DFT results

[PBEsol on rescaled r2SCAN geometries] TaN (P-62m), Br at a vacancy trap on the Ta sublattice, the lowest of the inequivalent Ta sites (remark: not checked against measurements; the small cell strains the interstitial, raising its energy; includes the vacancy's move to another kind of site): log10 of the vacancy concentration per host atom required to trap 50% of the Br at 100 °C = -71.8, log10 of the vacancy concentration per host atom required to trap 50% of the Br at 400 °C = -40.0, log10 of the vacancy concentration per host atom required to trap 50% of the Br at 800 °C = -25.3